Relaxed structures from a DFT study of Sn on Ga's site next to a vacancy of As in GaAs (F-43m)

They can include metastable forms, forms that only their symmetry keeps from distorting, and reference structures, such as a clean host or a free molecule. Many lattices were held, and may come from another functional. Learned potentials proposed many of the starting structures, and made any amorphous part.

A supercell with the defect (107 As, 107 Ga and 1 Sn atoms, charge +2), relaxed in r2SCAN:
215
Lattice="0 0 -17.0037 17.0042 0 0 0 -17.0043 0" pbc="T T T"
Ga 14.183 -14.183 -16.986
Ga 2.819 -14.14 -16.975
Ga 5.673 -11.332 -17.001
Ga 2.843 -8.52 -16.993
Ga 8.508 -8.508 -16.998
Ga 5.692 -5.692 -16.983
Ga 11.332 -5.672 -17.001
Ga 8.52 -2.843 -16.993
Ga 14.14 -2.819 -16.975
Ga 3.062 -3.062 -16.744
As 1.419 -15.61 -15.614
As 7.088 -15.584 -15.583
As 12.752 -15.59 -15.589
As 9.922 -12.754 -15.587
As 15.59 -12.751 -15.589
As 4.257 -12.745 -15.58
As 1.417 -9.922 -15.584
As 7.088 -9.92 -15.585
As 12.754 -9.922 -15.587
As 4.253 -7.092 -15.583
As 9.92 -7.088 -15.585
As 15.584 -7.088 -15.583
As 1.374 -4.277 -15.552
As 7.092 -4.253 -15.583
As 12.745 -4.257 -15.58
As 4.277 -1.373 -15.553
As 9.923 -1.417 -15.584
As 15.61 -1.419 -15.613
Ga 14.187 -16.986 -14.186
Ga 5.67 -14.166 -14.165
Ga 11.337 -14.169 -14.168
Ga 16.986 -14.187 -14.187
Ga 2.835 -11.335 -14.163
Ga 8.507 -11.337 -14.168
Ga 14.169 -11.337 -14.168
Ga 0 -8.509 -14.169
Ga 5.677 -8.51 -14.161
Ga 11.337 -8.507 -14.168
Ga 8.51 -5.676 -14.16
Ga 14.166 -5.67 -14.165
Ga 11.335 -2.834 -14.163
Ga 8.509 0 -14.169
Ga 2.816 -16.976 -14.142
Ga 2.853 -5.696 -14.139
Ga 5.696 -2.853 -14.14
Ga 16.976 -2.816 -14.142
As 9.921 -15.588 -12.754
As 15.589 -15.589 -12.752
As 1.417 -12.768 -12.769
As 7.088 -12.753 -12.753
As 12.753 -12.753 -12.754
As 9.92 -9.92 -12.752
As 15.588 -9.921 -12.754
As 12.753 -7.088 -12.753
As 12.769 -1.416 -12.769
As 4.256 -15.582 -12.747
As 4.252 -9.92 -12.75
As 1.413 -7.093 -12.746
As 7.087 -7.087 -12.749
As 4.253 -4.253 -12.744
As 9.92 -4.252 -12.75
As 15.582 -4.256 -12.746
As 1.417 -1.417 -12.748
As 7.093 -1.412 -12.746
Ga 2.834 -14.165 -11.335
Ga 8.506 -14.169 -11.336
Ga 14.168 -14.168 -11.337
Ga 0.001 -11.346 -11.345
Ga 5.673 -11.336 -11.334
Ga 11.336 -11.336 -11.336
Ga 2.84 -8.506 -11.329
Ga 8.505 -8.505 -11.333
Ga 14.169 -8.506 -11.336
Ga -0.001 -5.671 -11.332
Ga 5.675 -5.675 -11.327
Ga 11.336 -5.673 -11.334
Ga 2.834 -2.834 -11.33
Ga 8.506 -2.839 -11.33
Ga 14.165 -2.834 -11.335
Ga -0.001 0.001 -11.331
Ga 5.671 0.001 -11.332
Ga 11.345 0 -11.345
As 1.416 -15.584 -9.922
As 7.086 -15.586 -9.92
As 12.753 -15.587 -9.923
As 4.251 -12.751 -9.92
As 9.919 -12.752 -9.92
As 15.587 -12.753 -9.923
As 1.416 -9.922 -9.923
As 7.085 -9.919 -9.918
As 12.752 -9.919 -9.92
As 4.251 -7.085 -9.915
As 9.919 -7.085 -9.918
As 15.586 -7.086 -9.92
As 1.417 -4.253 -9.921
As 7.085 -4.251 -9.915
As 12.751 -4.251 -9.92
As 4.253 -1.417 -9.921
As 9.922 -1.416 -9.923
As 15.584 -1.416 -9.922
Ga 2.84 -16.996 -8.518
Ga 8.504 -16.999 -8.505
Ga -0.001 -14.168 -8.509
Ga 5.674 -14.164 -8.506
Ga 11.335 -14.168 -8.507
Ga 2.838 -11.331 -8.506
Ga 8.505 -11.334 -8.504
Ga 14.168 -11.335 -8.507
Ga 5.671 -8.502 -8.501
Ga 11.334 -8.505 -8.504
Ga 16.999 -8.504 -8.506
Ga 2.833 -5.667 -8.503
Ga 8.502 -5.671 -8.501
Ga 14.164 -5.674 -8.507
Ga 5.667 -2.833 -8.503
Ga 11.331 -2.838 -8.506
Ga 16.996 -2.841 -8.518
Ga 14.168 0.002 -8.509
As 4.25 -15.585 -7.089
As 9.918 -15.585 -7.088
As 15.581 -15.581 -7.09
As 7.085 -12.751 -7.086
As 12.751 -12.751 -7.09
As 1.411 -12.746 -7.093
As 4.251 -9.917 -7.085
As 9.918 -9.918 -7.086
As 15.585 -9.918 -7.088
As 1.419 -7.085 -7.085
As 7.083 -7.083 -7.083
As 12.75 -7.085 -7.087
As 4.25 -4.25 -7.083
As 9.916 -4.25 -7.085
As 15.585 -4.25 -7.089
As 1.415 -1.415 -7.111
As 7.084 -1.419 -7.085
As 12.746 -1.411 -7.093
Ga 5.68 -16.986 -5.68
Ga 11.33 -17.002 -5.673
Ga 8.506 -14.163 -5.674
Ga 14.164 -14.164 -5.671
Ga 2.85 -14.142 -5.693
Ga 5.673 -11.33 -5.673
Ga 11.335 -11.335 -5.672
Ga 17.002 -11.33 -5.673
Ga 2.833 -8.505 -5.668
Ga 8.502 -8.502 -5.67
Ga 14.163 -8.507 -5.675
Ga 5.668 -5.668 -5.668
Ga 11.33 -5.673 -5.673
Ga 16.985 -5.682 -5.681
Ga 2.821 -2.822 -5.703
Ga 8.504 -2.833 -5.667
Ga 14.142 -2.85 -5.693
Ga 0.005 -0.005 -5.712
As 1.371 -15.554 -4.275
As 7.089 -15.585 -4.25
As 12.743 -15.58 -4.26
As 9.919 -12.75 -4.252
As 4.251 -12.747 -4.252
As 15.58 -12.742 -4.26
As 1.417 -9.921 -4.254
As 7.085 -9.916 -4.251
As 12.75 -9.919 -4.252
As 4.251 -7.084 -4.251
As 9.916 -7.085 -4.251
As 15.585 -7.089 -4.251
As 7.084 -4.251 -4.251
As 12.746 -4.251 -4.252
As 9.921 -1.417 -4.254
As 15.553 -1.372 -4.275
As 1.439 -4.248 -4.247
As 4.247 -1.44 -4.246
Ga 3.018 -16.771 -3.024
Ga 16.768 -3.021 -3.026
Ga 5.69 -14.145 -2.851
Ga 14.145 -5.691 -2.851
Ga 8.519 -16.995 -2.841
Ga 14.139 -16.973 -2.822
Ga 11.335 -14.163 -2.834
Ga 16.973 -14.138 -2.822
Ga 2.833 -11.331 -2.833
Ga 8.506 -11.332 -2.838
Ga 14.163 -11.335 -2.834
Ga 5.668 -8.505 -2.832
Ga 11.331 -8.506 -2.838
Ga 16.995 -8.519 -2.841
Ga 2.821 -5.707 -2.821
Ga 8.505 -5.668 -2.832
Ga 5.707 -2.822 -2.821
Ga 11.331 -2.833 -2.833
As 4.269 -15.558 -1.374
As 9.922 -15.584 -1.417
As 15.602 -15.602 -1.423
As 12.767 -12.767 -1.417
As 1.416 -12.749 -1.418
As 7.091 -12.749 -1.411
As 4.254 -9.921 -1.417
As 9.923 -9.923 -1.414
As 15.584 -9.922 -1.417
As 1.417 -7.114 -1.415
As 7.089 -7.089 -1.419
As 12.748 -7.091 -1.411
As 4.262 -4.262 -1.442
As 9.922 -4.253 -1.417
As 15.558 -4.27 -1.373
As 7.114 -1.417 -1.415
As 12.749 -1.416 -1.418
Sn 0.351 -0.351 -0.371
Ga 8.509 -14.17 0.001
Ga 0 -11.332 0
Ga 11.346 -11.346 -0.001
Ga 14.17 -8.509 0.002
Ga 0.008 -5.712 -0.009
Ga 5.712 -0.008 -0.01
Ga 11.332 0 0
